1. VCrPt4 (Pmmm), +1.5% uniaxial deformation along [010]: SevenNet-l3i5 (machine-learned potential) softest optical mode frequency at q = 0 (negative if unstable) 48.97 cm⁻¹
2. Ba2CoSn (R3m): PET-OMat-S (machine-learned potential) volume 40.1 Å³/atom
3. Ti2WCu (P4/mmm): rMS-RPBEl volume 15.3 Å³/atom
4. LaCo2NiCu2 (Cccm): DFT-HSE06 degree of spin polarisation around EF 15.31 %, maximum local spin moment 1.885 μB